Calculated properties

We ran HSE06 on Nd₂FeAlO₆ [P2₁/c] and found that its calculated density is 6.89 g/cm³.
When Mo₃Ru₃H₄ [P3m1] is calculated with r2SCAN, the calculated density is 10.43 g/cm³, the energy relative to the most stable decomposition products is -6 meV atom⁻¹, the atomization energy per atom is 4.54 eV atom⁻¹ and the density of states at the Fermi level is 0.42 per eV per atom.
We ran r2SCAN on Li₄UZrN₄ [P3̄m1] and found that its calculated density is 6.33 g/cm³, its energy relative to the most stable decomposition products is 42 meV atom⁻¹, its atomization energy per atom is 4.85 eV atom⁻¹ and its density of states at the Fermi level is 0.10 per eV per atom.
When KNiBrCl₂ [P4/mmm] is calculated with r2SCAN+rVV10, the calculated density is 3.58 g/cm³, the energy relative to the most stable decomposition products is 50 meV atom⁻¹ and the atomization energy per atom is 3.41 eV atom⁻¹.
We ran r2SCAN on Sb6O13 [Imm2] and found that its calculated density is 5.69 g/cm³, its energy relative to the most stable decomposition products is 55 meV atom⁻¹ and its atomization energy per atom is 4.16 eV atom⁻¹.
We ran r2SCAN+D4 on PH2Cl2 [P1] (no spin) and found that its calculated density is 1.79 g/cm³.
When IrCu₃Al₄ [Im3̄m] is calculated with r2SCAN, the calculated density is 7.79 g/cm³, the energy relative to the most stable decomposition products is 59 meV atom⁻¹, the atomization energy per atom is 4.57 eV atom⁻¹ and the density of states at the Fermi level is 0.22 per eV per atom.
We ran r2SCAN on MgAgSn [R3̄m] and found that its calculated density is 5.97 g/cm³, its atomization energy per atom is 2.65 eV atom⁻¹ and its density of states at the Fermi level is 0.393 per eV per atom.